DFT results

| Crystal | Symmetry | Method | Theoretical lowest direct bandgap [eV] |
|---|---|---|---|
| Al7P2As3N2 | R3m | r2SCAN0 | 1.152 |